Computed values

K adatom on free-standing graphene with a divacancy having 4 edge C atoms substituted by N, in its adsorbed configuration by r2SCAN+rVV10 (remark: this method missed its lab check) -> distance of the atom from the monolayer mid-plane 1.84 Å
Zn adatom on free-standing single-layer 1H-MoS2 containing three empty S columns about one ring, activated state for permeation through the membrane by r2SCAN+rVV10 -> distance of the atom from the monolayer mid-plane 0.00 Å, Bader partial charge of zinc -0.17 e, Hirshfeld moment on Zn 0.04 μB, total spin moment of the cell 0 μB, minimum Zn–Mo distance 2.32 Å, E_def(sheet) 1.35 eV
single Pd atom on suspended monolayer h-BN with a B monovacancy, 2% biaxial tension applied, activated state for permeation through the membrane by r2SCAN+rVV10 -> distance of the atom from the monolayer mid-plane 0.00 Å, Bader partial charge of palladium 0.79 e, Hirshfeld moment on Pd 0.41 μB, total spin moment of the cell 1 μB, minimum Pd–N distance 1.87 Å, E_def(sheet) 0.91 eV
one Mg atom on suspended graphene with a tetravacancy of one C and its three nearest neighbours, mono-H-terminated at all 6 rim atoms, in its adsorbed configuration by r2SCAN+rVV10 (remark: this method missed its lab check) -> distance of the atom from the monolayer mid-plane 1.70 Å
one Rh atom on free-standing pristine monolayer 1T-HfSe2, where it lands by r2SCAN+rVV10 (remark: this method missed its lab check) -> distance of the atom from the monolayer mid-plane 1.97 Å
single Cu atom on suspended monolayer h-BN with a B monovacancy, 4% biaxial tension applied, activated state for permeation through the membrane by r2SCAN+rVV10 -> distance of the atom from the monolayer mid-plane 0.00 Å, Bader partial charge of copper 1.03 e, Hirshfeld moment on Cu 0.82 μB, total spin moment of the cell 2 μB, minimum Cu–N distance 1.79 Å, E_def(sheet) 0.19 eV
single Co atom on freestanding 1H-MoSe2 monolayer with an Se divacancy formed by removing the top and bottom Se atoms of one column, activated state for permeation through the membrane by r2SCAN+rVV10 -> distance of the atom from the monolayer mid-plane 0.00 Å, Bader partial charge of cobalt -0.37 e, Hirshfeld moment on Co 1.23 μB, total spin moment of the cell 1 μB, minimum Co–Mo distance 2.19 Å, E_def(sheet) 2.60 eV
lone Li atom on a substrate-free h-BN monolayer having a single vacancy at an B site, activated state for permeation through the membrane by r2SCAN+rVV10 -> distance of the atom from the monolayer mid-plane 0.00 Å, Bader partial charge of lithium 0.86 e, Hirshfeld moment on Li 0.06 μB, total spin moment of the cell 2 μB, minimum Li–N distance 1.77 Å, E_def(sheet) 0.52 eV
Na adatom on free-standing graphene with a divacancy having 4 edge C atoms substituted by N, activated state for permeation through the membrane by r2SCAN+rVV10 -> distance of the atom from the monolayer mid-plane 0.00 Å, Bader partial charge of sodium 0.84 e, minimum Na–N distance 2.04 Å, E_def(sheet) 0.50 eV
one K atom on free-standing 1L 1H-MoS2 with a 21.8°-misoriented 5-7 tilt boundary with S-S bonds, activated state for permeation through the membrane by r2SCAN+rVV10 -> distance of the atom from the monolayer mid-plane 0.00 Å, Bader partial charge of potassium 0.60 e, minimum K–Mo distance 2.61 Å, minimum K–S distance 2.71 Å, E_def(sheet) 3.15 eV
single Al atom on freestanding 1H-MoSe2 monolayer with an Se divacancy formed by removing the top and bottom Se atoms of one column, in its adsorbed configuration by r2SCAN+rVV10 (remark: this method missed its lab check) -> distance of the atom from the monolayer mid-plane 2.65 Å
one Ta atom on free-standing monolayer h-BN with a six-atom hole (one ring) whose 6 rim atoms each carry one H, at the transition state for passing through by r2SCAN+rVV10 -> distance of the atom from the monolayer mid-plane 1.06 Å, Bader partial charge of tantalum 0.76 e, Hirshfeld moment on Ta 2.47 μB, total spin moment of the cell 3 μB, minimum Ta–H distance 1.80 Å, minimum Ta–B distance 2.21 Å